compound, space group, system, theory, outer atoms move out from slab middle (Au) [Å]
AuO, C2/c, "(100)-oriented surface, terminated by half a plane of Au over O", DFT (r2SCAN), -0.61